Calculated properties

At the LDA level, wurtzite-type GaN with magnesium substituted on 33.3% and niobium on 16.7% of the cation sites (fully relaxed, single Ga₂₄Mg₁₆Nb₈N₄₈ SQS, single domain) (remark: the same calculation in r2SCAN+rVV10 missed its lab check) shows a piezoelectric constant d33 of 17.0 pm/V, a piezoelectric constant d31 of -5.9 pm/V, a piezoelectric constant d15 of -3.3 pm/V and a piezoelectric constant d33,f of a clamped film (along c) of 10.59 pm/V.
At the r2SCAN level, an H atom (neighbours Zn at 1.74 Å (which has 3 O), Zn at 1.75 Å (3 O); nearest O at 2.42 and 2.45 Å) with the most spin in its sphere at interstitial H (charge 0; as H on metal; nearest metals Zn at 1.7 Å, Zn at 1.7 Å, Ga at 2.8 Å, Zn at 2.8 Å and Zn at 3.1 Å) in amorphous oxide with a metal composition of In:Ga:Zn = 1:3:6 (remark: a learned potential made the glass; the structure isn't a minimum in HSE06; this form is never the stable one in HSE06) shows a net s spin on the atom (in its PAW sphere) of 0.166 electrons.
According to BEEF-vdW on rescaled rev-vdW-DF2 geometries, the Al-on-Ni antisite defect 1.4 Å under the Al-terminated (100) face of NiAl (remark: the same calculation in rev-vdW-DF2 missed its lab check on pure metals; the clean slab may be magnetic) has a substitution energy (Al taken from solid Al, Ni returned to ferromagnetic solid Ni) of 1.58 eV.
According to r2SCAN+rVV10, the reaction O-H* + Ta(NMe2)5 → O-Ta(NMe2)4* + HNMe2 (Ta(NMe2)5 = pentakis(dimethylamido)tantalum) at a full inhibitor layer of (dimethylamino)trimethylsilane (bound by SiMe3(NMe2) + H* → SiC3H9* + C2H7N; 0.7 per nm²) on methylated a-SiO₂ representing SiOCH, with surface densities of 2.8 nm⁻² for Si-CH₃ and 1.4 nm⁻² for OH (surface cell area 1.45 nm²) (remark: not checked against measurements; one patch of a glass that a learned potential made; the slab may have a lower form) has a transition-state energy (relative to the separated reactants) of 0.16 eV, an activation barrier (from the adsorbed state) of 0.95 eV, a shift of the transition-state energy by the inhibitor (inhibited less uninhibited surface, each at its best site) of 1.04 eV, a reaction energy (from the separated reactants to the adsorbed products) of -1.07 eV and a reaction energy (from the separated reactants to the separated products) of -0.57 eV.
According to rev-vdW-DF2, surface decomposition of AlH(CH₃)Cl* to Al(CH₃)Cl* + H* on the Al termination of Al₃Ti(110) (remark: this method missed its lab check) has an activation barrier from the adsorbed reactant of 0.37 eV and an energy of the transition state relative to the gas-phase reactant of -1.42 eV.
At the harmonic transition-state theory on r2SCAN+rVV10//rev-vdW-DF2 level, surface decomposition of SiH₂OCH₃* to SiHOCH₃* + H* on the Si termination of TaSi₂(101̄2) (remark: the same calculation in rev-vdW-DF2 missed its lab check on barriers; the surface itself rearranges) shows a log10 of the forward rate constant in s⁻¹ (200 °C) of 9.5, a log10 of the forward rate constant in s⁻¹ (300 °C) of 10.2, a log10 of the forward rate constant in s⁻¹ (400 °C) of 10.7 and a log10 of the backward rate constant in s⁻¹ (300 °C, per site at unit coverages) of 7.8.
According to r2SCAN (VASP), Be on Ru's site at the intrinsic stacking fault on (111) in cubic ruthenium in Fm3̄m, No. 225 has a Bader charge of Be (on the site nearest the fault plane) of 1.4 e, a shortest Be-Ru distance (on the site nearest the fault plane) of 2.634 Å, a displacement of Be off its site (on the site nearest the fault plane) of 0.04 Å, a Bader charge of Be (far from the fault) of 1.3 e, a shortest Be-Ru distance (far from the fault) of 2.670 Å and a displacement of Be off its site (far from the fault) of 0.00 Å.
At the rev-vdW-DF2 level, CNH adspecies on the Si termination of C54 TiSi₂(111) (remark: the surface itself rearranges) shows a net Bader charge on the adsorbate of -2.38 e, a work function change on adsorption (one adsorbate per 1.36 nm²) of -0.30 eV and a highest harmonic wavenumber of the adsorbate of 3352 cm-1.
At the r2SCAN ΔSCF on r2SCAN+rVV10 geometries level, a Si atom (bonded to N and 3 C) of gaseous aminotrimethylsilane (SiMe3(NH2)) (isolated gas-phase molecule) shows a core-level Si 2p3/2 binding energy (from the vacuum level, calibrated to one measured line) of 106.03 eV, a core-level Si 2p3/2 binding-energy shift (relative to Si bonded to 4 H in gaseous SiH4) of -1.07 eV, an initial-state part of the Si 2p3/2 shift (relative to Si bonded to 4 H in gaseous SiH4) of -0.61 eV and a final-state (screening) part of the Si 2p3/2 shift (relative to Si bonded to 4 H in gaseous SiH4) of -0.46 eV.
At the r2SCAN+rVV10 level, polar o-ZrO₂ co-doped on the cation sublattice with La (6.25%) and Nb (6.25%) (fully relaxed, one Zr₂₈La₂Nb₂O₆₄ SQS, lowest unconstrained polarization switching pathway found for 32 f.u.) (remark: not checked against measurements; its saddle is one of uniform reversal) shows a switching barrier of 19.1 meV per formula unit.
According to rev-vdW-DF2, the reaction CH2CH* + O* → CH2C* + OH* on Ir(111) (remark: not checked against measurements) has a reaction energy (each species adsorbed separately) of -0.20 eV.
According to r2SCAN with semicore states, a Ga atom (bonded to 4 O at 1.79 to 1.90 Å) in amorphous oxide of Ga and Zn in the atomic ratio 2:1 (quenched sample no. 1, free of defects) (remark: such values missed their lab check; a learned potential made the glass) has a quadrupole coupling C_Q of ⁷¹Ga of -22.1 MHz.